[linear response in r²SCAN] HgNi (Pm3̄m): e-ph coupling parameter λ from the r²SCAN meta-GGA = 0.23
[linear response in r²SCAN] L10 HgPt: e-ph coupling parameter λ from the r²SCAN meta-GGA = 0.19